First-principles data

- CoLiRbSe2 (I-4m2): HSE06 (remark: not the ground state; doubtful: it includes the strain energy of another functional's geometry) enthalpy of formation -1.15 eV/atom
- Al3In4NAs6 (R3m), ε_biax = +3% in the (0001) plane: GAM strain-induced change in total energy 15.54 meV per atom, avg. in-plane stress (+ = tension) 3.111 GPa
- LuLi2NaP2 (P-3m1): HSE06 enthalpy of formation -1.00 eV/atom
- Ta7Cr (I4/mmm), on the lattice of V7Cr: MACE-MPA-0 (machine-learned potential) K_0 582 GPa